Calculated properties

With DFT-r2SCAN, we obtain for an extra N atom in amorphous W36Si14N50 (in one cell, at the highest saddle of the easiest endless path, with nearby atoms W 1.86, W 1.99, W 2.10, W 2.23 Å away) (remark: a learned potential made the glass; no mode is imaginary here, as the unstable one also moves the host) a vibrational frequency ν$_{min}$ of N (lowest of 3 modes, fixed host) of 440 cm-1, a frozen-host N vibrational frequency ν$_{2}$ (second of three in ascending order) of 630 cm-1 and an ω$_{max}$ of the three N vibrational modes in the frozen-host approximation of 841 cm-1.
With r2SCAN+rVV10, we obtain for a surface O atom (bonded to 2 Ga, and to Al of the adsorbate; 0.4 Å above the adsorbate-free surface's top heavy atom) beside reacted AlMe3 (split into C2H6Al (on Ga and O) and CH3 (on Ga)) on adsorbate-free β-Ga$_{2}$O$_{3}$(010) (coverage 0.73 per nm²) (remark: the surface is metastable, as it has a lower form; other products may be lower) a shortest O–Ga bond of 1.89 Å, a maximum O–Ga bond length of 1.91 Å and an O–Al bond length to the adsorbate of 1.81 Å.
With DFT-r2SCAN, we obtain for niobium at the hafnium position paired with aluminum at the hafnium position in monoclinic hafnium oxide (charge 0) (remark: such values missed their lab check, which had only other elements) an initial-state chemical shift of the hafnium 4f binding energy for one atom 3.1 Å from the centre of the defect, referenced to the perfect lattice of 0.25 eV and an initial-state chemical shift of the hafnium 4f binding energy for one atom 4.3 Å from the centre of the defect, referenced to the perfect lattice of -0.13 eV.
With r2SCAN+rVV10, we obtain for an N atom (bonded to 2 C and Hf, and to Si of the surface; one of 3 alike) of intact adsorbed Hf(NMe2)4 on clean (11-20) surface of the 4H polytype of SiC (coverage 0.93 per nm²) (remark: partly dissociated, with a bond stretched by over 18%) a shortest N–C bond of 1.49 Å, a maximum N–C bond length of 1.50 Å, an interatomic distance between bonded N and Hf atoms of 2.32 Å, a d(N–Si_surf) of 1.91 Å and a perpendicular height above the outermost heavy atom of the adsorbate-free substrate of 1.7 Å.
With DFT-HSE06, we obtain for a germanium vacancy (V_Ge) in the vicinity of the Ge(001)-SiO$_{2}$ interface (4.9 Å into the Ge from interface 1, at a site bonded to 4 Ge) (remark: one site in one model; shallow levels aren't counted) a thermodynamically stable charge state with the Fermi level at the Ge valence band maximum of 0.00 e and an equilibrium charge state at E$_{F}$ = E$_{C}$ in Ge of -2 e.
Calculations on arsenic in an interstitial position in rhombohedral lanthanum aluminate (R-3c) with DFT-r2SCAN (remark: the guest may have taken a host atom's site) yield an arsenic Bader net charge at a total defect charge of +5 of 2.87 e and an arsenic Bader net charge at a total defect charge of -3 of -1.68 e.
With DFT-PBEsol, we obtain for Ni_1 on Nb(100) (remark: the same calculation in r2SCAN+rVV10 missed its lab check on metal adatoms) an adsorption energy relative to the free atom (negative = bound) of -5.716 eV.
Calculations on interstitial Au in amorphous La$_{2}$O$_{3}$ (mean over cells' lowest sites) with r2SCAN+rVV10 on r2SCAN geometries (remark: not checked against measurements; a learned potential made the glass) yield a (+/−) charge transition level above the VBM of 1.96 eV.
With r2SCAN on HSE06 geometries, we obtain for zinc at the tin position paired with nitrogen at the oxygen position in cassiterite (tin dioxide) (charge +2, spin 1/2, about C1 symmetry, nucleus: Zn with 3 O at 1.86 to 1.91 Å and 1 N at 2.17 Å, part of the defect, 2.17 Å from the atom with the most spin) (remark: the isotropic part lacks core polarization) a ⁶⁷Zn Fermi contact parameter a of -1.37 MHz and an axial hyperfine parameter b(⁶⁷Zn) (where A∥ = a + 2b) of 5.27 MHz.
Calculations on the first transition state in the aqueous oxidation of the Si-H bond of Si(SiH3)3-H (a cluster model of silicon) by H2O2 (4 further explicit waters, etchant at 1 mol/L, multistep oxidation; at this point: Si-O forms and H transfer) with B3LYP-D4/C-PCM yield a Si–H_LG distance (LG: leaving group) of 1.500 Å, an absolute value of the imaginary frequency of 380 cm-1, a bond-forming Si–O distance of 1.988 Å and an angle between the forming bond and the leaving-group bond of 78 deg.
Calculations on one N2 molecule in amorphous Si$_{30}$B$_{8}$O$_{72}$ (borosilicate glass, 4 B : 15 Si) (at one cell's bottleneck, in a ring of 7 Si, 3 B and 10 O atoms, centred 2.42 Å from the nearest atom of the undisturbed glass, closest contact N to B 2.66 Å) with PBE0-D3(BJ) on r2SCAN+rVV10 geometries (remark: not checked against measurements; the glass is a bond-switching model) yield an E$_{a}$ for permeation (highest transition state on the easiest route through the glass vs. the free gas) of 0.40 eV and an E$_{TS}$ − E$_{min}$ for diffusion (TS: highest point of the easiest path through the glass, min: lowest-energy site) of 0.72 eV.
With r2SCAN+rVV10, we obtain for a loss peak (mostly the Si-H stretch of SiH bonded to Ge and two Si) in the infrared difference spectrum (after less before, reacting groups only, field normal to the surface, 20 cm-1 line width) of the step GeH4(g) → GeH3* + H* (at two bonded surface atoms (bare Ge and bare Ge)) on otherwise H-saturated Si(110) surface (1.3 nm² cell) (remark: not checked against measurements; the product may have lower forms) a lost infrared intensity, normalised to one cell and quoted for a single line of matching height of 4.6 km/mol.
Calculations on Nb$_{\mathrm{i}}$ diffusion in hexagonal vanadium nitride (P-6m2) with DFT-r2SCAN yield a Q$_{Bader}$(Nb), lowest-energy state of 1.80 e, a Nb magnetic moment in the lowest-energy configuration of 0 Bohr magnetons, a ΔV$_{rel}$ (ground state) of 24.5 Å3, a d$_{min}$(Nb-N) in the lowest-energy configuration of 2.09 Å and a d$_{min}$(Nb-V) in the lowest-energy configuration of 2.67 Å.
With harmonic transition-state theory on rev-vdW-DF2, we obtain for the reaction Ru(dmbd)(CO)3* → Ru(CO)3* + dmbd* on Ru(10-15) precovered with 1.2 dmbd per nm² (1.69 nm² cell, dmbd: 2,3-dimethylbutadiene) (remark: this method missed its lab check on clean surfaces' barriers; may be too fast, as any rise to the separated fragments isn't counted) a log₁₀ of the reaction probability per gas-surface collision at 300 °C, without blocking by the layer of 0.0.
Calculations on hydrogen in an interstitial position paired with hafnium at the aluminum position in 2H-aluminum nitride (charge 0, Cs symmetry, local vibrational mode: the highest of 3, mainly a stretch of Hf-H) with HSE06 at r2SCAN's lattice yield a wave number within the harmonic approximation of 1878 cm-1.
With DFT-PBEsol, we obtain for nickel at the Σ27 (115)[1-10] symmetric tilt boundary in face-centered cubic copper (one solute atom per 1.00 nm²) (remark: the same calculation in r2SCAN missed its lab check) a solute segregation energy to the lowest-energy site from a substitutional site in bulk Cu (negative if bound) of -0.02 eV.